HSE06 ΔSCF on r²SCAN+rVV10 geometries predicts that a surface C atom (bonded to 3 H, and to C of the adsorbate; 1.4 Å below the adsorbate-free surface's top heavy atom) beside reacted HCOOH (turned into C2H5O2 (with CH3 from the slab, on Si)) on α-cristobalite SiO2(101) with 2.4 OSiMe3 and 2.4 OH per nm² (coverage 0.61 per nm²) (remark: its lab check passed, but had no case like this; one of several forms of this termination; other products may be lower) has a core-level C 1s binding energy (from the vacuum level of the adsorbate-free surface, calibrated to one measured line) of 289.46 eV.